Calculated properties

| Compound | Symmetry | Method | Remark | Alloy formation enthalpy from the C2/m parent compounds Hf2FeCo6 and Hf2FeNi6 [meV per atom] |
|---|---|---|---|---|
| Ni3Co3FeHf2 | P1 | OFR2 | doubtful: it includes the strain energy of another functional's geometry | 15.34 |